| Compound | Symmetry | Theory | Result |
|---|---|---|---|
| monoclinic lanthanum(III) tungstate | C2/c, No. 15 | BEEF-vdW | median energy of the optical transitions 7.800 eV |
| trigonal In₂SnSiO₆ | P31m, No. 157 | DD-r²SCANH | median energy of the optical transitions 10.33 eV |
| tetragonal SnGe₆Si | I-4, No. 82 | HSE12 | median energy of the optical transitions 3.977 eV |
| cubic Mg₄Te₃Se | Pm-3m, No. 221 | LDA | median energy of the optical transitions 4.347 eV |
| monoclinic SrMg₂Al₂N₄ | Cm, No. 8 | HSE06 | median energy of the optical transitions 8.738 eV |
| InGa3S6 | P1 | HSE03 | median energy of the optical transitions 6.787 eV |
| Mg2CdS2Se | Cmc21 | SCAN0 | median energy of the optical transitions 8.407 eV |
| triclinic La₃LuW₆O₂₄ | P1, No. 1 | r2SCAN | median energy of the optical transitions 8.429 eV; energy of mixing from La2W3O12 and Lu2W3O12 in the C2/c structure 7.263 meV/atom |
| monoclinic K₃Na₃Cd₃Sn₂PbS₁₂ | C2, No. 5 | TPSSh | median energy of the optical transitions 6.577 eV |
| monoclinic Be₂Si₂NAs₃ | C2, No. 5 | r²SCAN+D3(BJ) | median energy of the optical transitions 4.973 eV |
| monoclinic HfSSe | P2₁/m, No. 11 | r²SCAN+D3(BJ) | median energy of the optical transitions 4.327 eV |
| OII-hafnium oxide | - | r²SCANh | median energy of the optical transitions 10.39 eV |
| orthorhombic Ba₃SiS₃O₂ | Cmm2, No. 35 | TASK | median energy of the optical transitions 8.787 eV |
| monoclinic Ag₂Al₂SSe₃ | C2, No. 5 | HSE06 | median energy of the optical transitions 6.844 eV |
| orthorhombic NbO₂I | Pnma, No. 62 | r²SCAN+D3(BJ) | median energy of the optical transitions 5.229 eV |
| orthorhombic MoSSe | Pnnm, No. 58 | HSE06+D3 | median energy of the optical transitions 4.925 eV |
| orthorhombic PbCaZnS₃ | Cmcm, No. 63 | B3PW91 | median energy of the optical transitions 6.004 eV |
| orthorhombic BaSnS₃ | Pnma, No. 62 | PBEsol | median energy of the optical transitions 5.120 eV |
| triclinic AgLiCdSiSe₃S | P1, No. 1 | GW (G0W0 from r²SCAN) | median energy of the optical transitions 6.750 eV |
| triclinic Na₂Li₂SnO₄ | P-1, No. 2 | HSE12 | median energy of the optical transitions 11.11 eV |
| AlGeS3 | P-31m | HSE06+D3 | median energy of the optical transitions 7.148 eV |
| orthorhombic Cs₂Na₄CuAgO₄ | Cmmm, No. 65 | HSE06 | median energy of the optical transitions 7.359 eV; energy of mixing from CsNa2CuO2 and CsNa2AgO2 in the I4/mmm structure 2.910 meV/atom |
| tetragonal TaNbO₅ | P4/nmm, No. 129 | r2SCAN | median energy of the optical transitions 7.092 eV |
| orthorhombic perovskite calcium zirconate | - | DD-r²SCANH | median energy of the optical transitions 10.94 eV |
| monoclinic Mg₂GaAlIn₂O₈ | Cm, No. 8 | RS-DDH | median energy of the optical transitions 12.41 eV |
| Ba3P2S8 | P-3m1 | rSCAN | median energy of the optical transitions 6.939 eV |
| orthorhombic scandium tantalate | Pnc2, No. 30 | mBJ | median energy of the optical transitions 8.737 eV |
| Cu2InAlS4 | Fmm2 | r2SCAN | median energy of the optical transitions 5.701 eV |
| LaLuO3 | Pnma | OFR2 | median energy of the optical transitions 8.252 eV |
| tetragonal K₂TeCl₄I₂ | I4/mmm, No. 139 | mBJ | median energy of the optical transitions 5.099 eV |
| cubic RhPS | P2₁3, No. 198 | HSE03 | median energy of the optical transitions 4.140 eV |
| monoclinic Cs₂Rb₄Au₆Sb₃As | Pm, No. 6 | r2SCAN | median energy of the optical transitions 3.292 eV |